Zr2ZnAs (space group #38) by r2SCAN -> volume 18.6 Å³ per atom
potassium triniobate (KNb3O8) (space group #11) by r2SCAN -> magnetic moment 0.00 μB per atom
NaHgGe (space group #14) by r2SCAN -> bulk modulus 33 GPa
Sc6Co5 (space group #71) by r2SCAN -> energy of the cheapest swap of two unlike atoms 2.66 eV